Calculated properties

FrLuSe2 (R-3m), -0.8% (10-10) biaxial strain; DFT-r2SCAN; average volume per atom 31.7 Å³ per atom
kesterite Cu2CdGeS4 (I-4); DD-RSH-CAM; calculated energy band gap 2.02 eV [measured: Cu2CdGeS4 (orthorhombic, Pmn21): band gap 2.05 eV]